LAK on r2SCAN geometries predicts that a Zn atom (with a share of the trapped electrons; neighbours O at 2.03, 2.04 and 2.08 Å; nearest metal Ga at 2.48 Å; 2.61 Å from the defect) at interstitial H (charge -1; as a hydroxyl; nearest metals Zn at 2.4 Å, Zn at 2.5 Å, Zn at 2.5 Å, Zn at 2.6 Å and Ga at 2.8 Å) in a-GaZnO (Ga:Zn = 1:5) (remark: such values missed their lab check; a learned potential made the glass; metals trap two of the electrons, and in HSE06 such forms are almost never as stable as charge +1; includes a lasting rearrangement of the glass) has a ⁶⁷Zn quadrupole coupling C_Q (eQV_zz/h) of -17.2 MHz and an electric field gradient asymmetry parameter of 0.62.